Within PBEsol+SOC, a slab model of the (010) surface of Y<sub>2</sub>CuTe (~11 Å thick, indexed on the ordered crystal's axes, outermost Te replaced by Se) is found to have a calculated energy band gap of 0.00 eV.
Within r²SCAN+SOC, a Ta<sub>Nb</sub> center in Ti<sub>2</sub>NbZn in P4/mmm (1 of 8 replaced) (remark: doubtful: it includes the strain energy of another functional's geometry) is found to have a substitution energy E<sub>sub</sub> of 0.16 eV.
BaHfSe<sub>3</sub> in Cmcm was studied in PET-MAD-S 1.6 (machine-learned potential), where its mean atomic volume equals 29.5 Å^3/atom.
Within r²SCAN, a neutral Pd vacancy (site 1 of 5) in NbPd14Au in P4/mmm (32-atom cell) is found to have a N(E) within ~0.4 eV of E<sub>F</sub> of 1.036 states/eV per atom.
Within HSE, YLu<sub>2</sub>Sc<sub>3</sub>Pd<sub>6</sub> in Immm is found to have a mean atomic volume of 19.4 Å^3/atom.
Within r²SCAN+SOC, the (100) facet of LaIrSn<sub>3</sub> in I4mm (thickness t = 7.1 Å) is found to have a surface energy γ of 0.84 J m⁻².
Ca2SCl2 in R-3m was studied in rVV10, where its stiffness matrix element C44 equals 9.22 GPa and its Hill-averaged Poisson ratio equals 0.268.
Within r²SCAN+SOC, a neutral Ti vacancy in Ta2TiC2Si in I4mm (30-atom cell) is found to have a N(E) within ~0.4 eV of E<sub>F</sub> of 0.405 states/eV per atom.
Within LDA, an Al<sub>Zn</sub> center (site 2 of 2) in ZnSbN in Cm (1 of 10 replaced) (remark: doubtful: the average over energy may be far from the value at the Fermi level itself, and can even change the other way) is found to have a N(E) within ~0.4 eV of E<sub>F</sub> of 0.171 states/eV per atom.
The (110) facet of RhSnTe in P2<sub>1</sub>/c (thickness t = 8.8 Å) was studied in vdW-DF3-opt2, where its calculated energy band gap equals 0.00 eV.
Within SevenNet-l3i5 (machine-learned potential), Y2Cu8AlGa3 in P-4m2 is found to have a mean atomic volume of 15.1 Å^3/atom.
Within optPBE-vdW, the (010) surface of Mg2PtPd3 in Cmmm (18.2 Å film) is found to have a N(E) within ~0.2 eV of E<sub>F</sub> of 0.511 states/eV per atom.
Within GGA-PBEsol, the (101) facet of Mn<sub>2</sub>FeAl<sub>3</sub> in P4/mmm (thickness t = 10.8 Å) is found to have a net magnetic moment μ of 0.91 μ_B/atom.
A Ge<sub>Ti</sub><sup>0</sup> center (15-fold site) in Ti<sub>3</sub>GeN in Cmcm (30-atom host supercell, chemical potentials taken from the elemental phases) was studied in r²SCAN, where its formation enthalpy equals 4.04 eV.
Within HSE, a Sb<sub>Si</sub> center in Y<sub>2</sub>PtSi<sub>3</sub> in P6/mmm (1 of 12 replaced) is found to have a N(E) within ~0.4 eV of E<sub>F</sub> of 0.264 states/eV per atom.
Within r²SCAN+D3(BJ), a S<sub>Sn</sub><sup>0</sup> center in SnZrNb<sub>2</sub>S<sub>8</sub> in P3m1 (cell size N<sub>atoms</sub> = 48) is found to have a N(E) within ~0.4 eV of E<sub>F</sub> of 0.345 states/eV per atom.
Within PET-OMAD-S (machine-learned potential), the (11-20) facet of α-MoB<sub>2</sub> in P6/mmm (thickness t = 7.5 Å) is found to have a surface energy γ of 2.42 J m⁻².
Within GGA-PBEsol, the (11-20) facet of FrK<sub>2</sub>H<sub>3</sub> in P-3m1 (thickness t = 8.3 Å) is found to have a CBM depth below vacuum of 0.94 eV.
Within r²SCAN, the (110) surface of Ca2AuN in Cmcm (3.4 Å film) is found to have an average nearest-neighbor distance ⟨d<sub>NN</sub>⟩ of 2.332 Å, a film thickness measured between the outermost atomic centers of 3.181 Å and a smallest interatomic separation of 2.098 Å.
NaLi<sub>3</sub>PtO<sub>4</sub> in Cm was studied in r²SCAN+rVV10, where its mean atomic volume equals 11.2 Å^3/atom.
Within r²SCAN, a Fe<sub>Ni</sub><sup>0</sup> center in MnFe<sub>2</sub>Ni in P3m1 (cell size N<sub>atoms</sub> = 36) is found to have a M<sub>tot</sub> per cell of 93 Bohr magnetons and a largest atomic spin magnetic moment of 3.634 Bohr magnetons.
A sheet of ZrS2 in R-3m (3 layers) was studied in r²SCAN+D3(BJ), where its CBM depth below vacuum equals 5.43 eV.
The (001) facet of LaZnGa<sub>3</sub> in P2<sub>1</sub>/m (thickness t = 17.1 Å) was studied in GGA-PBEsol, where its surface energy γ equals 1.06 J m⁻².
Ga<sub>2</sub>AlAs<sub>3</sub> in C2 was studied in PET-OMAD-S+D3(BJ) (machine-learned potential), where its lowest zone-center optical phonon frequency (negative if imaginary) equals 66.71 cm⁻¹.
Within r²SCAN, an O<sub>i</sub><sup>0</sup> center in Ti<sub>2</sub>WCu in P4/mmm (cell size N<sub>atoms</sub> = 32) is found to have a max. displacement of host atoms of 0.369 Å.
Within GGA-PBEsol, Mg<sub>6</sub>Sn<sub>2</sub>O in P-3m1 is found to have a B<sub>0</sub> of 57 GPa.
The (010) facet of MgRhSi<sub>2</sub> in Cmcm (thickness t = 4.5 Å) was studied in GGA-PBEsol, where its N(E) within ~0.2 eV of E<sub>F</sub> equals 0.741 states/eV per atom.
Cl substituting for Te in a sheet of Sc2PTe2 (4.17% Cl) was studied in r²SCAN (remark: doubtful), where its WF equals 5.34 eV.
An Ag<sub>Sr</sub> center (8-fold site) in Sr<sub>2</sub>B<sub>2</sub>S<sub>5</sub> in P1 (1 of 8 replaced) was studied in GGA-PBEsol, where its substitution energy E<sub>sub</sub> equals 5.15 eV.
As measured, undoped SiC (15R, R3m) has a band gap of 3.0 eV (indirect). Se substituting for Si (site 3 of 5) in 15R-SiC in R3m (1 in 35) was studied in r²SCANh, where its calculated widest band gap in the vicinity of the Fermi level equals 1.949 eV and its calculated E<sub>gap</sub> (HOMO-LUMO) equals 0.441 eV.
Within PET-OMat-S (machine-learned potential), a Pb<sub>Mg</sub> center (13-fold site) in Mg<sub>6</sub>PtGa<sub>2</sub> in P31m (1 of 36 replaced) is found to have a substitution energy E<sub>sub</sub> of 0.56 eV.
ordered Hg<sub>0.25</sub>Zn<sub>0.75</sub>O in Pmn2<sub>1</sub> was studied in HISS (remark: doubtful), where its calculated widest band gap in the vicinity of the Fermi level equals 2.008 eV.